Computed values

According to RPBE on rescaled rev-vdW-DF2 geometries, an interstitial N atom beneath the Mo(100) surface (areal nitrogen concentration 1.3 nm⁻², lowest-energy configuration with the atom 2.15–4.3 Å below the surface) (remark: the same calculation in rev-vdW-DF2 missed its lab check on pure metals; reference state: run without spin, though it may be magnetic) has an energy difference ΔE with respect to N at the surface adsorption site of 2.60 eV.

At the ωB97M-V//r2SCAN+rVV10 level, the reaction H2(g) + F* → H* + HF(g) (exchange with a surface group; the two bonds swap partners) at a surface Ge atom on F-terminated Ge(001)-(2×1) (cell cross-section 2.56 nm² parallel to the surface) (remark: not checked against measurements) shows an activation energy with respect to the adsorbed reactant of 1.68 eV, an E_TS − E(separated reactants) of 1.55 eV, a barrier for the back reaction of the adsorbed products of 2.10 eV and an overall reaction barrier, maximum energy rise from any state to a subsequent state, including product desorption of 1.68 eV.

At the HSE06 on r2SCAN geometries level, an O atom (bonded to 4 In; 3.71 Å from the defect) at an O vacancy (charge 0; the missing O was bonded to 2 In and 1 Zn; nearest metals In at 1.2 Å, In at 2.1 Å, Zn at 2.2 Å, Zn at 3.1 Å and In at 3.4 Å) in amorphous InZnO_x (In/Zn = 5/1) (remark: such values missed their lab check; a learned potential made the glass) shows a C_Q(¹⁷O) of 3.76 MHz.

At the RPBE on r2SCAN+rVV10 geometries level, a lone sodium (Na) atom on free-standing pristine monolayer 1H-WSe2, lattice stretched 4% in both in-plane directions (remark: not checked against measurements) shows a through-sheet diffusion barrier from where the atom lands of 4.20 eV.